{"compound": "tetragonal Si₃GeO₈", "space_group": "P-4m2, tetragonal", "method": "GGA-PBE", "remark": "doubtful: the cell and its end members may not have kept one structure", "ΔE_mix vs. Fd-3m SiO₂ and Fd-3m GeO₂ [meV per atom]": 6.838}
{"compound": "monoclinic Mo₃SSe₄Te", "space_group": "Cm, monoclinic", "method": "PET-OMat-S+D3(BJ) (machine-learned potential)", "V/N [Å³ per atom]": 20.2}